(10-10) V2GaC MAX phase surface, film thickness 5.0 Å | HSE06 hybrid DFT | average DOS within approximately ±0.2 eV of the Fermi level: 0.392 states/eV per atom